DFT results

| formula | space group | method | mean distance from the Ge site to its 12 nearest neighbours [Å] |
|---|---|---|---|
| monoclinic In2Ge | C2/m | GGA-PBEsol | 3.168 |